Crystal & Space group & Case & Method & Remark & Result & expt. \\
\hline
Zn$_2$CdS$_3$ & P6$_3$mc & aluminum atom occupying a zinc lattice site ($\mathrm{Al_{Zn}}$) (site 2 of 2), 1 in 16 & HSE06 & - & computed widest DOS gap near the Fermi level E$_F$ 2.421 eV; computed energy gap between occupied and unoccupied states 0.000 eV & - \\
Pb$_5$Mg$_2$S$_5$Se$_2$ & Cm & tellurium atom occupying a sulfur lattice site ($\mathrm{Te_{S}}$) (site 5 of 5), 1 in 15 & HSE06 & - & computed widest DOS gap near the Fermi level E$_F$ 0.711 eV; computed energy gap between occupied and unoccupied states 0.711 eV & - \\
SnMgO$_2$ & Aem2 & neutral oxygen vacancy defect ($\mathrm{Vac_{O}}$) (5-fold site), 32-atom cell & RS-DDH & - & computed widest DOS gap near the Fermi level E$_F$ 1.496 eV; computed energy gap between occupied and unoccupied states 1.496 eV & - \\
Si$_3$Ge$_2$Sn & Pmm2 & bismuth atom occupying a tin lattice site ($\mathrm{Bi_{Sn}}$) (site 1 of 2), 1 in 4 & HSE06 & - & computed widest DOS gap near the Fermi level E$_F$ 0.295 eV; computed energy gap between occupied and unoccupied states 0.000 eV & - \\
SrSe2 & C2/c & neutral Sr vacancy, 24-atom cell & HSE06 & - & computed widest DOS gap near the Fermi level E$_F$ 1.380 eV; computed energy gap between occupied and unoccupied states 0.000 eV & - \\
portlandite (CaH$_2$O$_2$) & - & neutral calcium vacancy defect ($\mathrm{Vac_{Ca}}$), 45-atom cell & PBEsol & - & computed widest DOS gap near the Fermi level E$_F$ 4.274 eV; computed energy gap between occupied and unoccupied states 0.000 eV & - \\
In2Ga3Al3P8 & Pm & Ti substituting for Al (site 2 of 3), 1 in 6 & DD-r2SCANH & doubtful & computed widest DOS gap near the Fermi level E$_F$ 1.308 eV & - \\
Al$_3$In$_4$Sb$_7$ & Cm & sulfur atom occupying an antimony lattice site ($\mathrm{S_{Sb}}$) (site 7 of 7), 1 in 21 & HSE06 & doubtful: the cell, or its vacuum, may be too small for this result & computed widest DOS gap near the Fermi level E$_F$ 0.316 eV & - \\
alpha-cristobalite germanium(IV) oxide & - & - & r2SCAN0 & - & computed widest DOS gap near the Fermi level E$_F$ 6.664 eV; computed energy gap between occupied and unoccupied states 6.664 eV & GeO2 (rutile, P42/mnm): band gap 4.68 eV \\
AcSrO$_2$I & I4mm & chlorine atom occupying an iodine lattice site ($\mathrm{Cl_{I}}$), 20% Cl & mBJ & - & computed widest DOS gap near the Fermi level E$_F$ 4.689 eV; computed energy gap between occupied and unoccupied states 4.689 eV & - \\
GaIn$_3$S$_4$ & P2/m & - & HSE06 & - & computed widest DOS gap near the Fermi level E$_F$ 2.399 eV; computed energy gap between occupied and unoccupied states 2.399 eV & - \\
InAl3As4 & I212121 & - & DD-PBE0 & - & computed widest DOS gap near the Fermi level E$_F$ 1.939 eV; computed energy gap between occupied and unoccupied states 1.939 eV & - \\